{"compound": "SrCaMnTiO₆", "space_group": "Pma2", "method": "r²SCAN+U", "calculated density [g/cc]": 4.86, "ΔE vs. competing phases [meV atom⁻¹]": 30}